Simulation summary

Crystal & Symmetry & Case & Theory & Calculated VBM–CBM gap [eV] \\
\hline
Zn4MgCaAs4 & P2/m, no. 10 & +2.25% shear strain between [100] and [010] & DFT-HSE06 & 0.76 \\